{"formula": "Cs3RbCo2Br8", "sg": "P-3m1", "xc": "HSE06 hybrid DFT", "computed least direct gap [eV]": 4.27}
{"formula": "Pd3AuTe6", "sg": "R3, rhombohedral", "xc": "r2SCAN+rVV10", "electrons per atom (filled shells, Te 5p)": 4.2, "band centre from the Fermi level (filled shells, Te 5p) [eV]": -3.40}